Calculated properties

Crystal & Symmetry & System & Theory & Remark & Result \\
\hline
FeCo$_{6}$Pd intermetallic & P3m1 & (11$\bar{2}$0) facet, 3.8 Å thin film & HSE12 & - & largest spin moment on one atom 3.240 μB \\
TiPd$_{2}$Zn$_{3}$ intermetallic & P4mm & (110) facet, 9.0 Å thin film & r2SCAN & - & spin polarisation near the Fermi level 12.57 %; largest spin moment on one atom 1.003 μB \\
cobalt palladium antimonide (CoPdSb$_{2}$) & P$\bar{3}$m1 & (10$\bar{1}$0) facet, 17.1 Å thin film & PBEsol & - & surface energy 1.02 J/m2 \\
LaYAgZn intermetallic & P4mm & (110) facet, 5.1 Å thin film & PBEsol & - & surface energy 1.04 J/m2 \\
palladium zirconium molybdenum selenide (PdZrMoSe$_{6}$) & Cm & - & HSE06+D3(BJ) & - & density of states within about 0.2 eV of the Fermi level 0.157 states/eV per atom \\
HgZn7S8 & Cm & neutral H interstitial, 32-atom cell & HSE06 & - & calculated widest gap near the Fermi level 1.855 eV; calculated gap between filled and empty levels 0.000 eV \\
barium scandium gold selenide (BaScAuSe$_{3}$) & P2$_{1}$/m & (010) facet, 8.1 Å thin film & HSE06 & - & mean distance to the nearest neighbour 2.631 Å; distance between the film's outermost nuclei 7.076 Å; shortest distance between two atoms 2.496 Å \\
BaPtZn intermetallic & P6$_{3}$/mmc & indium-for-zinc substitution, on 1 of 12 sublattice sites & r2SCAN+SOC & doubtful: it includes the strain energy of another functional's geometry & substitution energy 0.10 eV \\
magnesium nickel phosphide (MgNi$_{2}$P$_{2}$) & I4/mmm & - & PBEsol & without LO-TO splitting & top optical phonon 490 cm-1 \\
RuPt$_{8}$ intermetallic & I4/mmm & - & HISS & - & density of states within about 0.2 eV of the Fermi level 0.975 states/eV per atom \\
RuFe$_{2}$Al$_{3}$ intermetallic & P4/mmm & - & PBEsol+SOC & - & density of states within about 0.2 eV of the Fermi level 0.962 states/eV per atom; largest spin moment on one atom 0.819 μB; largest orbital moment on one atom, in size 0.047 μB \\
vanadium hafnium tantalum carbide (VHf$_{2}$TaC$_{4}$) & R$\bar{3}$m & titanium-for-hafnium substitution, on 1 of 8 sublattice sites & r2SCAN & - & lattice constant a 3.158 Å; lattice constant c 30.76 Å; mean distance from the doped site to its 6 nearest neighbours 2.229 Å; change in volume per atom -1.144 % \\
ScV$_{2}$ intermetallic & I4/mmm & (110) facet, 6.7 Å thin film & LDA & - & density of states within about 0.2 eV of the Fermi level 1.673 states/eV per atom \\
r-BN & R3m & neutral B interstitial, 50-atom cell & r2SCAN+rVV10 & - & largest shift of a host atom 0.373 Å \\
yttrium iridium germanide (YIrGe) & Pnma & neutral iridium-site vacancy, 24-atom simulation cell, with respect to the elemental phases & HSE06 & doubtful: it includes the strain energy of another functional's geometry & defect formation energy 2.56 eV \\
MnAu2Ag6 & C2/m & (100) surface, 11.7 Å film & LDA & - & net moment 0.46 μB/atom \\
lanthanum silver aluminum germanide (La$_{3}$AgAl$_{3}$Ge$_{2}$) & P31m & neutral germanium interstitial, 27-site supercell & HSE06 & - & density of states within about 0.4 eV of the Fermi level 0.329 states/eV per atom \\
WRhPtNi intermetallic & I$\bar{4}$m2 & - & vdW-DF & doubtful: it includes the strain energy of another functional's geometry & energy of formation -0.19 eV/atom \\
CaAuZn3 & I4mm & - & PBEsol & - & lowest optical phonon at the zone centre (negative if imaginary) 69.68 cm⁻¹ \\
Ba$_{2}$Ca$_{3}$Ag$_{2}$ intermetallic & C2/m & (110) facet, 12.6 Å thin film & HSE06 & - & density of states within about 0.2 eV of the Fermi level 0.798 states/eV per atom \\
palladium aluminum silicide (PdAl$_{4}$Si) & R$\bar{3}$m & (11$\bar{2}$0) facet, 8.5 Å thin film & r2SCAN & doubtful & density of states within about 0.2 eV of the Fermi level 0.344 states/eV per atom \\
PtPdSi & Pm & Cu substituting for Pt (site 1 of 3), 1 in 12 & r2SCAN & - & substitution energy 1.02 eV \\
MnFeNi$_{2}$ intermetallic & P4/mmm & neutral hydrogen interstitial, 32-atom simulation cell, with respect to the elemental phases & r2SCAN & - & defect formation energy 0.13 eV \\
HfNbAg & P4/nmm & (001) surface, 9.6 Å film & r2SCAN & - & calculated band gap 0.00 eV \\